Calculated properties

At the r²SCAN ΔSCF level, an O atom (neighbours Ga at 1.84 Å (which has 4 O), Zn at 1.93 Å (4 O), Zn at 2.05 Å (4 O); 2.95 Å from the defect) at an O vacancy (charge 0; the missing O was bonded to 1 Ga and 3 Zn; nearest metals Zn at 1.7 Å, Zn at 1.8 Å, Ga at 1.8 Å, Zn at 2.6 Å and In at 3.4 Å) in amorphous form of InGaZnO4 (remark: not checked against measurements; a learned potential made the glass) shows an O 1s BE shift vs. mean O BE of the defect-free film of -0.22 eV.